Calculated properties

Crystal	Symmetry	Case	expt.	Method	Remark	Result
Zr4Ti2VBi	Amm2	-	-	MACE-MPA-0 (machine-learned potential)	-	enthalpy of formation 0.01 eV per atom
HfTi2CrC4	C2/m, monoclinic	-	-	r2SCAN meta-GGA	-	lattice parameter a 10.22 Å; unit-cell parameter b 3.117 Å; c lattice constant 5.320 Å; mass per unit volume 7.437 g/cc; average nearest-neighbor distance 2.148 Å; lattice parameter β (conventional cell) 99.68 deg
Tl2LiMnH6	P-3m1, trigonal	constrained to the Cs2LiMnH6 lattice	-	DFT (PBEsol)	-	net spin moment 0.21 μB per atom
CsGaCl3	Fm-3m, cubic	-	-	DFT (PBEsol)	-	reciprocal of the direction-averaged inverse hole effective mass 0.645 m_0; VRH shear modulus G 12.93 GPa; aggregate Young's modulus Y (VRH) 33.18 GPa; structural energy difference relative to the Pm-3m form -33.34 meV atom⁻¹; Poisson's ratio (Voigt–Reuss–Hill average) 0.283
Ti5RuFe4	P4/mmm, tetragonal	under uniaxial strain of +1.6% in the [110] direction	-	DFT (PBEsol)	-	DOS near EF (about ±0.2 eV) 0.340 states/eV per atom; strain energy 2.245 meV atom⁻¹; uniaxial normal stress (compression negative) 3.803 GPa
SnFe3	Pm-3m, cubic	-	-	RPA@PBEsol	doubtful: it includes the strain energy of another functional's geometry	enthalpy of formation 0.01 eV per atom
Pb3TeSeI2	Cm, monoclinic	-	-	HSE06 hybrid DFT	-	calculated smallest valence-to-conduction band gap at the same k-point 1.795 eV
CuSn2Te3	Immm, orthorhombic	under uniaxial strain of +3.6% in the [100] direction	-	PET-OMAD-S (machine-learned potential)	-	atomic volume 26.8 Å³/atom
Ti	Fd-3m	-	Ti (P63/mmc): longitudinal speed of sound 6070 m/s (298 K), transverse speed of sound 3182 m/s (293 K); Ti (phase not stated): Debye temperature 420 K (mostly from low-temperature calorimetry)	SevenNet-l3i5 (machine-learned potential)	-	aggregate compressional wave velocity VP 4.604 km/s; isotropic aggregate VS 1.819 km/s; elastic Debye temperature θD 235.5 K
AgC5N6H3	P2_1/c, monoclinic	under uniaxial strain of +1.2% in the [001] direction	-	DFT (PBEsol)	doubtful: the cell isn't fully relaxed; without LO-TO splitting	maximum zone-center phonon frequency (no LO-TO splitting) 3069 cm^-1
Zr3S5Se	P3m1	-	-	rev-vdW-DF2	-	enthalpy of formation -1.47 eV per atom
Nb3FeCu	Fmmm, orthorhombic	-	-	r2SCAN meta-GGA	-	mass per unit volume 8.317 g/cc; average nearest-neighbor distance 2.455 Å; lattice parameter a 5.268 Å; unit-cell parameter b 8.502 Å; c lattice constant 14.20 Å; average distance from the Nb site to its first coordination shell 2.845 Å